Calculated properties

We ran DFT (r2SCAN) on monoclinic copper phosphide (CuP₂) (P2₁/c) and found that its crystal density is 4.36 g/cm3, its energy relative to competing phases is -22 meV per atom and its atomization energy per atom is 3.73 eV per atom. In experiments on CuP2 (P21/c), the density is 4.2 g/cm³.

We ran DFT (r2SCAN) on tetragonal strontium tantalum molybdenum oxide (Sr₂TaMoO₆) (P4/mbm) and found that its crystal density is 7.02 g/cm3, its energy relative to competing phases is 35 meV per atom, its atomization energy per atom is 6.37 eV per atom and its DOS at the Fermi level is 0.11 per eV per atom.

We ran DFT (r2SCAN) on orthorhombic gadolinium rhodium antimonide (GdRhSb) (Pnma) and found that its crystal density is 9.79 g/cm3, its energy relative to competing phases is -109 meV per atom, its atomization energy per atom is 5.07 eV per atom and its DOS at the Fermi level is 0.53 per eV per atom.

We ran r2SCAN+rVV10 on Tl3AuTeO5 (P-1) and found that its crystal density is 9.88 g/cm3 and its atomization energy per atom is 3.62 eV per atom.